Calculated properties

Mg$_{2}$HgZn$_{2}$Se$_{5}$ (space group R3m) by r²SCAN+D3(BJ)+SOC -> average volume per atom 25.0 A^3/atom
YZrN$_{2}$ (space group R-3m) by r2SCAN -> lattice constant a 3.324 Å, lattice parameter c 16.48 Å, crystal density 6.572 g cm⁻³, average nearest-neighbor distance 2.332 Å
RbMgAgTe$_{2}$ (space group I-4m2), under uniaxial strain of -1% in the [001] direction by PBEsol (remark: without LO-TO splitting) -> highest Γ-point phonon frequency 254 cm^-1
Ti2Ir (space group I4/mmm) by MACE-MPA-0 (machine-learned potential) -> enthalpy of formation -0.72 eV/atom
Zr2AgGa (space group P4/mmm) by r2SCAN -> lowest optical-branch frequency at the BZ center (negative for an imaginary mode) 104.1 cm^-1
InGa$_{2}$P$_{3}$ (space group P3m1), -0.8% biaxial strain parallel to (0001) by SG4 -> total energy per atom referenced to zero strain 1.553 meV atom⁻¹, average in-plane stress (tensile positive) -1.357 GPa
TlInRuH$_{6}$ (space group P312) by HSE06 -> enthalpy of formation -0.02 eV/atom
BeNaAgSiSe$_{4}$ (space group I-4) by SCAN+rVV10 -> enthalpy of formation -0.67 eV/atom